1. Ag2 Cu3 In1 Sn2 (space group Pm), +2% equibiaxial strain in (100): DFT-r2SCAN distance from copper to the furthest atom in its first coordination sphere 2.989 Å, lattice strain Δd/d_0 of the (100) planes -1.972 %
2. Al5 Cu1 (space group Pmmn), at 3 GPa: DFT-r2SCAN distance from copper to the furthest atom in its first coordination sphere 2.805 Å, volumetric strain -2.944 %
3. Cu5 Mn1 (space group P2/m), uniaxially strained by +1.5% along [001]: DFT-PBE distance from copper to the furthest atom in its first coordination sphere 2.639 Å, average lateral strain -0.370 %
4. Bi1 Cu6 In1 (space group Pmm2), -1.5% equibiaxial strain in (001): DFT-PBE distance from copper to the furthest atom in its first coordination sphere 3.356 Å, lattice strain Δd/d_0 of the (001) planes 2.437 %
5. Ni2CuSn (space group Ama2), -1.2% biaxial strain in the (001) plane: DFT-PBEsol distance from copper to the furthest atom in its first coordination sphere 2.805 Å, lattice strain Δd/d_0 of the (001) planes 1.285 %
6. ordered Cu3Sn0.5Si0.5 (space group Pmm2), uniaxially strained by -1.2% along [010]: DFT-PBEsol distance from copper to the furthest atom in its first coordination sphere 2.927 Å, average lateral strain 0.437 %
7. Ag2 Cu1 Sn1 (space group Pmn21), +1.6% equibiaxial strain in (100): DFT-PBEsol distance from copper to the furthest atom in its first coordination sphere 2.991 Å, lattice strain Δd/d_0 of the (100) planes -1.837 %
8. Al4 Cu1 Ir1 Ru2 (space group Pmmm), +2.25% equibiaxial strain in (100): DFT-PBE distance from copper to the furthest atom in its first coordination sphere 3.007 Å, lattice strain Δd/d_0 of the (100) planes -1.666 %
9. Cu5NiSn2 (space group Amm2): DFT-PBEsol distance from copper to the furthest atom in its first coordination sphere 2.918 Å
10. Cu1 La4 Li1 O8 (space group Cmmm): DFT (LDA) distance from copper to the furthest atom in its first coordination sphere 1.794 Å
11. CoNi2Cu3 (space group Pmmm), -2% uniaxial strain along [010]: DFT-PBE distance from copper to the furthest atom in its first coordination sphere 2.636 Å, average lateral strain 0.846 %
12. BaH2Cu3V2O10 (space group C2/m), +2% biaxial strain in the (010) plane: DFT-PBEsol distance from copper to the furthest atom in its first coordination sphere 1.999 Å, lattice strain Δd/d_0 of the (010) planes -2.414 %
13. orthorhombic Ba2LaCu3O7, uniaxially strained by -2% along [001]: DFT-PBE distance from copper to the furthest atom in its first coordination sphere 2.153 Å, average lateral strain 0.463 %
14. Al3 Co1 Cu1 Ru1 (space group Amm2), uniaxially strained by +2.4% along [100]: DFT-PBE distance from copper to the furthest atom in its first coordination sphere 3.079 Å, average lateral strain -0.846 %
15. Au1 Cu2 Ni3 Sn2 (space group Pm), -2.4% equibiaxial strain in (001): DFT-PBEsol distance from copper to the furthest atom in its first coordination sphere 3.293 Å
16. Cu3 Ni1 (space group Cmmm): DFT-PBEsol distance from copper to the furthest atom in its first coordination sphere 2.512 Å